Crystal  Method  Remark  Result
MoI4 adsorbed on Si-terminated Mo3Si(110)  rev-vdW-DF2  -  minimum Mo(ads)-Mo(surf) bond distance 2.42 angstrom; shortest adsorbate-to-substrate Mo–Si bond distance 2.56 angstrom; shortest adsorbate-to-substrate I–Si bond distance 2.73 angstrom; shortest adsorbate-to-substrate I–Mo bond distance 2.91 angstrom; largest Mo-I bond length inside the adsorbate 2.87 angstrom
*AlF2 → *AlF + *F on the Al/Rh-terminated RhAl(110) facet  RPBE//rev-vdW-DF2  this method puts whole depositions too far uphill  ΔE_rxn (species adsorbed separately) 0.60 eV